Calculated properties

1. Zn3PbS4 in Pm-3m: HSE06 (remark: doubtful: it includes the strain energy of another functional's geometry) formation energy referenced to the Fm-3m phases of PbS and ZnS 184.4 meV per atom